1. OF2 (I41/amd), at 0.5 GPa: r²SCAN+D3(BJ) (remark: doubtful) volume 14.5 Å³/atom
2. GeSeS (P4/mbm, No. 127): HISS+SOC volume 20.7 Å³/atom
3. Ti2CN (P-3m1), P-3m1 order with 33% unlike pairs: DFT-r2SCAN volume 9.9 Å³/atom
4. In4AlN4As (R3m), +2.4% uniaxial strain along [0001]: SG4 volume 16.4 Å³/atom
5. Ni2LaGe (Cmcm, No. 63), -0.8% biaxial strain parallel to (001): DFT-PBEsol volume 17.3 Å³/atom
6. potassium thioarsenate (I-43m, No. 217): DFT (LDA) volume 25.3 Å³/atom
7. MoPbF6 (R-3, No. 148): GAM volume 18.8 Å³/atom
8. AlRhNbLi (F-43m, No. 216): rSCAN volume 14.4 Å³/atom
9. HgPb3Te4 (P4/mmm, No. 123): BLYP volume 37.2 Å³/atom
10. KClF6 (R-3m, No. 166), +0.8% biaxial strain parallel to (11-20): DFT-PBEsol volume 15.5 Å³/atom
11. Pd2Co9Fe (P3m1, No. 156): DFT-r2SCAN volume 11.6 Å³/atom
12. Ti5Co6Nb (Cmmm, No. 65): r²SCAN+rVV10 volume 13.4 Å³/atom
13. CuMnWReTa4 (Pmm2, No. 25): DFT-HSE06 volume 15.6 Å³/atom
14. Au3Cu4In2 (C2/m): DFT-r2SCAN volume 15.7 Å³/atom
15. Ga4AlAs3Sb2 (Imm2), at 2 GPa: DFT-PBEsol volume 24.2 Å³/atom
16. Ru2Mo (C2/m, No. 12), uniaxial strain ε = +2% along [100]: AM05 volume 14.1 Å³/atom